Mg14 Ni1 Sn1 in P-6m2, neutral Ni antisite on the Mg site (next to 10 Mg, 1 Ni and 1 Sn), 32-atom cell, from the pure elements
functional: AM05
remark: doubtful: it includes the strain energy of another functional's geometry
defect formation energy: 0.4 eV

Al1 Pd3 in P4/mbm, neutral missing Pd atom (13-fold site), 32-atom cell, Pd-rich
functional: DFT-PBEsol
defect formation energy: 1.6 eV

ordered Cd<sub>0.2</sub>Zn<sub>0.8</sub>Se<sub>0.2</sub>Te<sub>0.8</sub> in Cm, neutral missing Zn atom (site 1 of 4), 30-atom cell, from the pure elements
functional: DFT-PBEsol
defect formation energy: 2.2 eV

tantalum pentoxide in Cmmm, neutral Au interstitial defect, 28-atom cell, from the pure elements
functional: DFT-HSE06
remark: doubtful: it includes the strain energy of another functional's geometry
defect formation energy: 4.0 eV

Sc10Ga3Bi3 in P-62m, neutral Bi-on-Ga antisite, 32-atom cell, from the pure elements
functional: DFT-PBEsol
defect formation energy: -0.4 eV

Y2Ni4CuAs3 in P-4m2, neutral Ni-on-As antisite (5-fold site), 30-atom cell, from the pure elements
functional: DFT-r2SCAN
defect formation energy: 2.8 eV

Mo3 S5 Te1, neutral missing S atom (site 4 of 5) in a sheet, 27-atom cell, from the pure elements
functional: SevenNet-l3i5 (machine-learned potential)
defect formation energy: 2.3 eV

Zr4Ti3N7 in P-1, neutral Zr-on-Ti antisite (site 1 of 2), 28-atom cell, from the pure elements
functional: PET-OMAD-S (machine-learned potential)
defect formation energy: 0.0 eV

cadmium gallate in P-42m, neutral missing Cd atom, 28-atom cell, from the pure elements
functional: DFT-PBEsol
defect formation energy: 5.4 eV

As4 In7 P2 Sb1 in P1, neutral As antisite on the P site (site 2 of 2), 42-atom cell, from the pure elements
functional: DFT-HSE06
remark: doubtful: it includes the strain energy of another functional's geometry
defect formation energy: -0.1 eV

Mo1 Si1 in P4/nmm, neutral B interstitial defect, 32-atom cell, Mo-rich
functional: r2SCAN+SOC
defect formation energy: 1.0 eV

B1 Ge1 Nb2 in P6<sub>3</sub>/mmc, neutral missing Ge atom, 32-atom cell, from the pure elements
functional: PET-OMAD-S (machine-learned potential)
defect formation energy: 2.5 eV

Ag1 Cs1 F6 Pb1 in P312, neutral missing F atom, 27-atom cell, from the pure elements
functional: SOGGA
remark: doubtful: it includes the strain energy of another functional's geometry
defect formation energy: 2.6 eV

ordered Sn<sub>0.4375</sub>Ge<sub>0.375</sub>Si<sub>0.1875</sub> in Pm, neutral Sn antisite on the Si site (site 1 of 3), 32-atom cell, from the pure elements
functional: DFT-PBEsol
defect formation energy: -0.1 eV

Rh3 Sc2 Y1 in P4/mmm, neutral Rh antisite on the Y site, 24-atom cell, from the pure elements
functional: optPBE-vdW
remark: doubtful: it includes the strain energy of another functional's geometry
defect formation energy: 1.6 eV

Mg2 Pd4 Sn1 Y1 in R-3m, neutral missing Y atom, 32-atom cell, from the pure elements
functional: PET-OMAD-S (machine-learned potential)
defect formation energy: 2.9 eV

Al3 Cr1 O8 Zn2 in R-3m, neutral Zn antisite on the Al site, 28-atom cell, from the pure elements
functional: DFT-HSE06
remark: doubtful: it includes the strain energy of another functional's geometry
defect formation energy: 6.3 eV

Nb1 Pd6 Zn1 in P4/mmm, neutral missing Pd atom (next to 4 Nb and 8 Pd), 32-atom cell, from the pure elements
functional: PET-OMat-S (machine-learned potential)
defect formation energy: 1.9 eV

Ti12InSn3 in Pmmm, neutral Sn vacancy (site 1 of 2), 32-atom cell, from the pure elements
functional: OFR2
remark: doubtful: it includes the strain energy of another functional's geometry
defect formation energy: 4.4 eV

PdNi5Se8 in I-4m2, neutral Pd-on-Se antisite (next to 4 Ni), 28-atom cell, from the pure elements
functional: DFT-HSE06
remark: doubtful: it includes the strain energy of another functional's geometry
defect formation energy: 1.1 eV

Al2 Mn1 Ti1 in P4/mmm, neutral Al antisite on the Mn site, 32-atom cell, from the pure elements
functional: DFT-PBEsol
defect formation energy: 0.4 eV

Co4PdSe8 in I-4m2, neutral Se-on-Co antisite, 26-atom cell, from the pure elements
functional: DFT-HSE06
remark: doubtful: it includes the strain energy of another functional's geometry
defect formation energy: 1.9 eV

Ca6InO8 in Fm-3m, neutral O vacancy (6-fold site), 30-atom cell, from the pure elements
functional: SevenNet-0 (machine-learned potential)
defect formation energy: 2.7 eV

Cs2SrPb2Se4 in C2/m, neutral Se vacancy (7-fold site), 27-atom cell, from the pure elements
functional: r2SCAN+SOC
remark: doubtful: it includes the strain energy of another functional's geometry
defect formation energy: 2.7 eV